Computed values

Crystal, Space group, Theory, Result, experimental value
TaSeS, P-3m1, HSE, theoretical band gap Eg 0.00 eV, "band gap = 0 eV (1T, a metal, no gap)"
CeCl₆NaRb, P3̄1c, r2SCAN+rVV10, heat of formation -2.28 eV/atom, -
AlIrMgRh, F4̄3m, r²SCAN, heat of formation -0.83 eV/atom, -
HMnO₉Pb₂V₂, P2₁/m, r2SCAN+U, V 3d electron count per atom (filled states) 2.9; mean energy of the filled vanadium 3d states measured from the valence band edge -3.86 eV; O 2p electron count per atom (filled states) 4.9; mean energy of the filled oxygen 2p states measured from the valence band edge -3.13 eV; H 1s electron count per atom (filled states) 0.3; mean energy of the filled hydrogen 1s states measured from the valence band edge -7.02 eV, -
Ca₃MgO₄, P4/mmm, r²SCAN, closest Mg–O contact distance 2.17 Å; closest Ca–O contact distance 2.23 Å, -
MoNiTi₂, P4/mmm, r²SCAN, optical absorption per unit volume of a small spherical particle in water between 400 and 700 nm 11 μm²/μm³; optical absorption per unit volume of a small spherical particle in water between 700 and 1350 nm 4.1 μm²/μm³, -
NiPdScSi₃, I4/mmm, r²SCAN, stiffness matrix element C11 242 GPa; stiffness matrix element C12 72.5 GPa; stiffness matrix element C13 106 GPa; stiffness matrix element C33 307 GPa; stiffness matrix element C44 86.6 GPa; stiffness matrix element C66 68.8 GPa, -
C4H20MnN4O18V6, P-1, r2SCAN+U+rVV10 shifted to the HSE06 gap, index of refraction at 589 nm along a principal axis tilted 8° from a 1.93; RI at 589 nm (vibration direction 36° from b) 2.02; n at 589 nm along the indicatrix axis 41° from the crystallographic c axis 2.09, -
yavapaiite-type BaO₈P₂Sn, -, GW (G0W0@r2SCAN), theoretical band gap Eg 7.35 eV, "optical gap = 3.65 eV (UV absorption edge, UV-Vis absorption)"
MgHf5N6, C2/m, r²SCAN, daylight transmittance of a 10 nm film 63 %; hyperbolic window width 0.00 eV; mean imaginary part of the interband dielectric function from 800 to 2500 nm 23, -
CrO₆RuSr₂, C2/m, r2SCAN+U, theoretical direct gap Eg^dir 1.10 eV, -
PtSc₂Sn, P4/mmm, r²SCAN, optical absorption per unit volume of a small spherical particle in water between 400 and 700 nm 17 μm²/μm³; optical absorption per unit volume of a small spherical particle in water between 700 and 1350 nm 4.9 μm²/μm³, -
Bi₂O₆PdZn, R3, r2SCAN shifted to the HSE06 gap, n(0) 2.76; clamped-ion dielectric permittivity ε(∞) 7.63; 589 nm refractive index 3.15; long-wavelength birefringence 0.091; birefringence (λ = 589 nm) 0.204; direct absorption edge (α = 1 μm⁻¹) 1.97 eV, -
Ga₁₆Pd₃Y₄, P4/mmm, r²SCAN, hyperbolic window width 0.00 eV; mean imaginary part of the interband dielectric function from 800 to 2500 nm 42, -
SnZr₅, P6̄2m, r²SCAN, EFG tensor eigenvalue Vzz for Sn -6.10 ×10²¹ V/m²; η of the EFG at Sn 0.00, -
AuBa₄N, Cmcm, r²SCAN, worst-axis ρ0λ 60.3 ×10⁻¹⁶ Ω m², -
Al₃Ge₂PdZr₃, P6̄2m, r²SCAN, Pd quadrupolar coupling constant CQ (absolute value) 33.4 MHz; Pd NQR frequency ν_NQR (highest line) 10.0 MHz; EFG tensor eigenvalue Vzz for Al -1.58 ×10²¹ V/m²; η of the EFG at Al 0.03; Al quadrupolar coupling constant CQ (absolute value) 5.59 MHz; Al NQR frequency ν_NQR (highest line) 1.68 MHz, -
K2NiF4-type HfO₄Sr₂, -, r²SCAN, Bader partial charge averaged over Sr sites 1.60 e; Bader partial charge averaged over Hf sites 2.65 e; Bader partial charge averaged over O sites -1.46 e, -
LaS₃Sc₂, P3̄m1, r²SCAN, worst-axis ρ0λ 13.7 ×10⁻¹⁶ Ω m², -
Ag₃Al₅Ca₂, Ibam, r²SCAN, R(450 nm) 46 %; R(550 nm) 55 %; R(633 nm) 61 %; R(650 nm) 62 %, -
CaSe₂Sn, P4/mmm, r2SCAN+rVV10, real permittivity ε′ at 633 nm 11; imaginary part of the relative permittivity at 633 nm 18, -
Co4ZnGa11, P2/m, r²SCAN, R(450 nm) 51 %; R(550 nm) 50 %; R(633 nm) 48 %; R(650 nm) 47 %, -
KFe(HPO3)2, P63mc, r2SCAN+U, P 3p electron count per atom (filled states) 1.5; mean energy of the filled phosphorus 3p states measured from the valence band edge -5.35 eV; O 2p electron count per atom (filled states) 5.1; mean energy of the filled oxygen 2p states measured from the valence band edge -2.79 eV, -
MnO₇Rb₂V₂, P4₂/mnm, r2SCAN+U, O 2p electron count per atom (filled states) 4.9; mean energy of the filled oxygen 2p states measured from the valence band edge -2.98 eV, -